| crystal | system | theory | remark | result |
|---|---|---|---|---|
| a-InGaZnO4 at a low density of 5.53 g/cm³ | O atom (neighbours Ga at 1.84 Å (which has 4 O), Zn at 2.05 Å (4 O), Zn at 2.14 Å (4 O), Zn at 2.21 Å (5 O)), pristine, quenched model 5 | HSE06 ΔSCF on r²SCAN geometries | not checked against measurements; a learned potential made the glass | O 1s XPS binding energy shift vs. the mean over O atoms in the defect-free film -0.05 eV |
| hydroxylated α-cristobalite SiO2(101) (single silanols, 4.9 OH/nm²) | O atom (in C2HO3Ru; bonded to H and Ru; accepting an H bond from O) of the adsorbed product of the step O-Ru(C5H5)(CO)2* + H2O → O-Ru(OH)(CO)2* + CpH (earlier: RuCpEt(CO)2 binds at O-H and loses Et as C2H6), surface coverage 0.61 nm⁻² | r²SCAN ΔSCF on r²SCAN+rVV10 geometries | not checked against measurements; the product may have lower forms | O 1s binding energy shift relative to O bonded to 2 H in gas-phase H2O -2.18 eV; O 1s binding-energy shift excluding final-state relaxation, relative to O coordinated to 2 H in gaseous H2O 0.80 eV; final-state term of ΔBE(O 1s) vs. gas-phase H2O (reference O bonded to 2 H) -2.98 eV |